First-principles data

At the r2SCAN level, intermetallic Ta4Cr (R-3m) (same cell size and shape as V4Cr) shows a mean nearest-neighbour distance of 2.515 Å and a first-shell ⟨d⟩ at the Ta site of 2.657 Å.
According to r2SCAN, Sn3CdSSe3 (R3m) (same cell size and shape as Pb3CdSSe3) has a mean nearest-neighbour distance of 2.826 Å and an average Sn-site bond length (6 nearest neighbors) of 3.052 Å.
At the r²SCAN+rVV10 level, PtS6F2 (C2/m) (on the lattice of NiS6F2) shows a mean nearest-neighbour distance of 2.021 Å and an average Pt-site bond length (2 nearest neighbors) of 1.966 Å.
According to r2SCAN, ZnHfO3 (R3c) (+1.5% uniaxial strain along [1-100], other dimensions held) has a mean nearest-neighbour distance of 2.005 Å, a min. Zn–1NN distance of 1.988 Å and a largest Zn–ligand distance in the first coordination shell of 1.999 Å.
According to r2SCAN, intermetallic Fe2Co (P-3m1) (+3% biaxial strain parallel to (0001), zero out-of-plane strain) has a mean nearest-neighbour distance of 2.461 Å, a min. Fe–1NN distance of 2.461 Å and a largest Fe–ligand distance in the first coordination shell of 2.524 Å.
According to r2SCAN, intermetallic Ta3Ni (Pm-3n) (same cell size and shape as V3Ni) has a mean nearest-neighbour distance of 2.386 Å and an average Ta-site bond length (14 nearest neighbors) of 2.694 Å.
At the HSE06 level, KAgCl2 (potassium dichloroargentate(I)) (R-3m) (same cell size and shape as KAuCl2) shows a mean nearest-neighbour distance of 2.533 Å and an average Ag-site bond length (2 nearest neighbors) of 2.321 Å.
At the r2SCAN level, the lithium silver chloride Li4AgCl5 (R3m) (same cell size and shape as Li4AgBr5) shows a mean nearest-neighbour distance of 2.537 Å and an average Cl-site bond length (4 nearest neighbors) of 2.570 Å.
According to PBEsol, ScCu5S (P4/mmm) (on the lattice of ScPd5S) has a mean nearest-neighbour distance of 2.563 Å and a first-shell ⟨d⟩ at the Cu site of 2.651 Å.
According to r2SCAN, Al2BP3 (P3m1) (+3% uniaxial deformation along [0001], cell otherwise fixed) has a mean nearest-neighbour distance of 2.194 Å, a min. B–1NN distance of 2.005 Å and a largest B–ligand distance in the first coordination shell of 2.207 Å.
At the r2SCAN level, intermetallic RuPt (P4/mmm) (shear strain of +2.25% between the [100] and [001] directions) shows a mean nearest-neighbour distance of 2.712 Å, a min. Pt–1NN distance of 2.712 Å and a largest Pt–ligand distance in the first coordination shell of 2.756 Å.
According to r2SCAN, Ca2SnSe2S (Imm2) (+2.25% biaxial strain parallel to (001), zero out-of-plane strain) has a mean nearest-neighbour distance of 2.951 Å, a min. Sn–1NN distance of 2.990 Å and a largest Sn–ligand distance in the first coordination shell of 3.061 Å.
According to HSE06, Cd3ZnTe3S (Pmm2) (+2% uniaxial deformation along [001], cell otherwise fixed) has a mean nearest-neighbour distance of 2.651 Å, a min. S–1NN distance of 2.523 Å and a largest S–ligand distance in the first coordination shell of 2.588 Å.
According to r2SCAN, LaAsO4 (lanthanum orthoarsenate) (I41/amd) (same cell size and shape as InAsO4) has a mean nearest-neighbour distance of 1.725 Å and an average La-site bond length (8 nearest neighbors) of 2.329 Å.
According to r2SCAN, intermetallic Fe2CoPtNi2 (P4mm) (-2.4% biaxial strain parallel to (110), zero out-of-plane strain) has a mean nearest-neighbour distance of 2.468 Å, a min. Fe–1NN distance of 2.438 Å and a largest Fe–ligand distance in the first coordination shell of 2.563 Å.
At the r2SCAN level, Mg2Si (Fm-3m) (+2% biaxial strain in the (111) plane, other dimensions held) shows a mean nearest-neighbour distance of 2.745 Å, a min. Si–1NN distance of 2.745 Å and a largest Si–ligand distance in the first coordination shell of 2.787 Å.
According to r²SCAN+D3(BJ), PtSSe (R-3m) (+5.4% shear strain between [1-100] and [0001]) has a mean nearest-neighbour distance of 2.435 Å, a min. S–1NN distance of 2.409 Å and a largest S–ligand distance in the first coordination shell of 2.412 Å.
At the r2SCAN level, intermetallic Fe2PtPd (P4/mmm) (+2.4% biaxial strain parallel to (001), zero out-of-plane strain) shows a mean nearest-neighbour distance of 2.709 Å, a min. Fe–1NN distance of 2.709 Å and a largest Fe–ligand distance in the first coordination shell of 2.792 Å.
According to r2SCAN, α-trisilicon tetranitride (shear strain of +2.25% between the [0001] and [11-20] directions) has a mean nearest-neighbour distance of 1.727 Å, a min. Si–1NN distance of 1.714 Å and a largest Si–ligand distance in the first coordination shell of 1.754 Å.
According to PBEsol, intermetallic Lu3Al (Pm-3m) (same cell size and shape as La3Al) has a mean nearest-neighbour distance of 3.455 Å and an average Lu-site bond length (12 nearest neighbors) of 3.455 Å.
At the r2SCAN level, Ca4AsP11 (P1) (+2% biaxial strain parallel to (100), zero out-of-plane strain) shows a mean nearest-neighbour distance of 2.389 Å, a min. Ca–1NN distance of 2.908 Å and a largest Ca–ligand distance in the first coordination shell of 4.067 Å.
At the r2SCAN level, RbTaF6 (rubidium hexafluorotantalate(V)) (Fm-3m) (+2% uniaxial deformation along [001], cell otherwise fixed) shows a mean nearest-neighbour distance of 2.021 Å, a min. Ta–1NN distance of 1.908 Å and a largest Ta–ligand distance in the first coordination shell of 1.908 Å.
According to r²SCAN+D3(BJ), InGaO3 (Cmc21) (+1.5% uniaxial strain along [100], other dimensions held) has a mean nearest-neighbour distance of 1.914 Å, a min. Ga–1NN distance of 1.809 Å and a largest Ga–ligand distance in the first coordination shell of 1.961 Å.
At the PBEsol level, Sr4Sb2O (I4mm) (same cell size and shape as Sr4Bi2O) shows a mean nearest-neighbour distance of 2.871 Å and an average Sb-site bond length (9 nearest neighbors) of 3.491 Å.